formula & space group & theory & v$_F$ (rms) [10⁵ m/s] & plasma frequency along the a axis [eV] & plasma energy along the b direction [eV] & plasma frequency along the c axis [eV] \\
\hline
trigonal Pb$_5$BiTe$_6$ & P$\bar{3}$m1, #164 & r2SCAN & 4.32 & 2.73 & 2.73 & 1.67 \\